Simulation summary

Ba2GeS4 (Pnma), (0 0 1) surface, Ba-terminated, with 2 S beneath
functional: r2SCAN+rVV10
scalar surface stress ½ Tr f (positive if tensile): 0.2 N/m

W3O7(PO4) (P212121), (001) surface, ending in O over P, O, O, O, W, O, O, WO, O, O, O, W, O, O, W, O, O, O, WO, O, O, W, O, O, O, P, O, O, P, O, O, O, W, O, O, WO, O, O and WO
functional: r2SCAN
scalar surface stress ½ Tr f (positive if tensile): 1.8 N/m

Nb2B3 (Cmcm), (1 1 0) surface, Nb-terminated, with Nb and B beneath
functional: r2SCAN
scalar surface stress ½ Tr f (positive if tensile): 2.5 N/m

La3Cr2N6 (I4/mmm), (001) surface, ending in N over La
functional: r2SCAN
scalar surface stress ½ Tr f (positive if tensile): -1.4 N/m

LaMgRh (Pnma), (0 0 1) surface, LaMgRh-terminated, with Mg beneath
functional: r2SCAN
scalar surface stress ½ Tr f (positive if tensile): 0.2 N/m

Gd3Ir (Pnma), (0 1 0) surface, Gd-terminated, with GdIr beneath
functional: r2SCAN
scalar surface stress ½ Tr f (positive if tensile): 0.6 N/m

HfAl4C4 (P-3m1), (10-10) surface, HfAl2C2-terminated, with Al4C4 beneath
functional: r2SCAN
scalar surface stress ½ Tr f (positive if tensile): -0.6 N/m

MgPd5As (P4/mmm), (1 0 0) surface, terminated by half a plane of MgPd2, with Pd3As beneath
functional: r2SCAN
scalar surface stress ½ Tr f (positive if tensile): 1.0 N/m

TbPt2Si (Pnma), (1 0 1) surface, Tb-terminated, with Tb and Pt2Si beneath
functional: r2SCAN
scalar surface stress ½ Tr f (positive if tensile): 0.7 N/m

Sc3N2 (P-3m1), (10-11) surface, Sc-terminated, with N beneath
functional: r2SCAN
scalar surface stress ½ Tr f (positive if tensile): 1.7 N/m

Zr4CO (P2/m), (0 0 1) surface, terminated by half a plane of O, with Zr beneath
functional: r2SCAN
scalar surface stress ½ Tr f (positive if tensile): 0.5 N/m

C15 LuRh2, (1 0 0) surface, terminated by half a plane of Lu, with 2 Rh beneath
functional: r2SCAN
scalar surface stress ½ Tr f (positive if tensile): 1.5 N/m

La2InGe2 (P4/mbm), (2 1 0) surface, terminated by half a plane of In, with Ge beneath
functional: r2SCAN
scalar surface stress ½ Tr f (positive if tensile): 0.8 N/m

Cd4Te3S (Pmn21), (110) surface, ending in Te over Cd and Te
functional: r2SCAN+rVV10
scalar surface stress ½ Tr f (positive if tensile): 0.4 N/m

BaCuSi (P213), (1 0 0) surface, Cu-terminated, with Ba beneath
functional: r2SCAN
scalar surface stress ½ Tr f (positive if tensile): 0.5 N/m

SrCoRuO6 (P312), (11-20) surface, terminated by half a plane of O, with half a plane of O and O beneath
functional: r2SCAN+U
scalar surface stress ½ Tr f (positive if tensile): -0.9 N/m

Lu2Ni3B6 (Cmmm), (110) surface, ending in 2 B over Lu
functional: r2SCAN
scalar surface stress ½ Tr f (positive if tensile): 0.2 N/m

calcium pernitride (I4/mmm), (1 1 0) surface, CaN2-terminated, with CaN2 beneath
functional: r2SCAN
scalar surface stress ½ Tr f (positive if tensile): 1.1 N/m

Zr6ZnSn (Pm-3), (2 1 1) surface, terminated by 2 Zr, with Zr2ZnSn beneath
functional: r2SCAN
scalar surface stress ½ Tr f (positive if tensile): 1.9 N/m

Heusler Ni2MnSb (Fm-3m), (1 0 0) surface, terminated by half a plane of Ni, with MnSb beneath
functional: r2SCAN
scalar surface stress ½ Tr f (positive if tensile): -0.8 N/m

Mg6Se5S (C2/m), (1 1 1) surface, Mg2Se2-terminated, with Mg2SeS beneath
functional: r2SCAN
scalar surface stress ½ Tr f (positive if tensile): 0.7 N/m

ScMn6Ge6 (P6/mmm), (0001) surface, terminated by half a plane of Ge, with Ge beneath
functional: r2SCAN
scalar surface stress ½ Tr f (positive if tensile): 1.2 N/m

Ba3Sc2O7 (I4/mmm), (0 0 1) surface, O-terminated, with Ba beneath
functional: r2SCAN
scalar surface stress ½ Tr f (positive if tensile): 1.1 N/m

GdNi3 (R-3m), (01-12) surface, terminated by 3 Ni, with Gd beneath
functional: r2SCAN
scalar surface stress ½ Tr f (positive if tensile): 2.0 N/m